Simulation summary

crystal & space group & system & method & result \\
\hline
ordered ZnSe0.25S0.75 & P-43m, #215 & Hf incorporated on the Zn sublattice, an ordered alloy & DD-RSH-CAM & nearest-neighbour Hf–S distance, charge state +2 2.40 Å; displacement of Hf from the lattice site in charge state +2 0.03 Å; nearest-neighbour Hf–S distance, charge state +1 2.45 Å; displacement of Hf from the lattice site in charge state +1 0.07 Å; nearest-neighbour Hf–S distance, charge state 0 2.41 Å; displacement of Hf from the lattice site in charge state 0 0.42 Å \\
galena (PbS) & - & Hf incorporated on the Pb sublattice & HSE06 & nearest-neighbour Hf–S distance, charge state +2 2.57 Å; displacement of Hf from the lattice site in charge state +2 0.00 Å \\